compound	symmetry	functional	density of states within about 0.2 eV of the Fermi level [states/eV per atom]
hafnium ditelluride (HfTe2)	I4/mmm	hybrid DFT (HSE06)	0.954